Q: What does r2SCAN meta-GGA give for Rb2NaNbF6 [I4/mmm] (remark: the magnetic order is undecided)?
A: The net magnetization is 0.20 μB per atom.

Task: estimate the r2SCAN meta-GGA result for InNb2C [R-3m].
Answer: net magnetization 0.00 μB per atom

Task: estimate the r2SCAN meta-GGA result for Sn3Mg [P3m1].
Answer: net magnetization 0.00 μB per atom

Q: What does r2SCAN meta-GGA give for CoRe3Si4 [R3]?
A: The net magnetization is 0.00 μB per atom.

Q: What does r2SCAN+rVV10 give for CaSiTeO6 [P312]?
A: The net magnetization is 0.00 μB per atom.

Task: estimate the r2SCAN+rVV10 result for TiSnWO7 [P21/c].
Answer: net magnetization 0.00 μB per atom

Task: estimate the r2SCAN+rVV10 result for Al8Sb2Te9 [P2_1].
Answer: net magnetization 0.00 μB per atom

Task: estimate the r2SCAN meta-GGA result for GaPtSe [P2_1/c].
Answer: net magnetization 0.00 μB per atom

Q: What does HSE06 hybrid DFT give for AlGaSb2 [I-42d]?
A: The net magnetization is 0.00 μB per atom.

Task: estimate the r2SCANh result for ReNb7Ta7IrO40 [Cm].
Answer: net magnetization 0.00 μB per atom

Q: What does HSE06 hybrid DFT give for Cu2PbS3 [Cc]?
A: The net magnetization is 0.00 μB per atom.

Q: What does r2SCANh give for MgAu2P2S6 [C2]?
A: The net magnetization is 0.00 μB per atom.

Task: estimate the r2SCAN meta-GGA result for AgIrO3 [Pmma] (remark: the magnetic order is undecided).
Answer: net magnetization 0.05 μB per atom

Q: What does r2SCAN meta-GGA give for V4Ta2O9 [P-3c1]?
A: The net magnetization is 0.00 μB per atom.

Q: What does r2SCAN+rVV10 give for TlF3 [Pnma]?
A: The net magnetization is 0.00 μB per atom.

Task: estimate the r2SCAN meta-GGA result for TaTiN2 [R3m].
Answer: net magnetization 0.00 μB per atom

Q: What does r2SCAN meta-GGA give for GaZrSc2 [P-3m1] (remark: the magnetic order is undecided)?
A: The net magnetization is 0.22 μB per atom.

Task: estimate the r2SCAN meta-GGA result for CoFeB2 [Pmc2_1] (remark: the magnetic order is undecided).
Answer: net magnetization 0.00 μB per atom

Task: estimate the DFT (PBEsol) result for Ta2Cu3O8 [P-1] (remark: the magnetic order is undecided).
Answer: net magnetization 0.08 μB per atom

Q: What does r2SCAN meta-GGA give for Al6Co3ScSi2 [P6/mmm]?
A: The net magnetization is 0.01 μB per atom.

Q: What does r2SCAN meta-GGA give for chalcopyrite FeCuS2?
A: The net magnetization is 0.00 μB per atom.

Q: What does r2SCAN meta-GGA give for famatinite-type In3GaAs4 [I-42m]?
A: The net magnetization is 0.00 μB per atom.

Q: What does r2SCAN meta-GGA give for Ir2Nb6B9 [Fmmm]?
A: The net magnetization is 0.00 μB per atom.

Q: What does r2SCAN+rVV10 give for BiLi2Cs [P-3m1]?
A: The net magnetization is 0.00 μB per atom.